First-principles data

crystal, symmetry, system, functional, remark, result
Nb6C, P-31m, -, MACE-MPA-0 (machine-learned potential), -, formation energy -0.01 eV per atom
Cs2KHTe2O8, C2/m, -, r2SCAN+D3(BJ)-ATM, doubtful, hole mass (harmonic mean over directions) 6.816 m_e
YPt2Sn, P63/mmc, -, LDA, -, density of states within about 0.2 eV of the Fermi level 0.444 states/eV per atom
LuMn2Sn2, I4/mmm, (100) in-plane biaxial strain of -3%, HISS, not the ground state, "density of states within about 0.2 eV of the Fermi level 0.461 states/eV per atom; largest spin moment on one atom 4.470 μB; energy relative to the unstrained cell 13.76 meV/atom; mean in-plane stress, positive in tension -3.316 GPa"